Calculated properties

At the DFT-HSE06 level, orthorhombic Bi11La13O24Se12 (Amm2, No. 38) shows a formation energy from the elements of -2.20 eV atom⁻¹.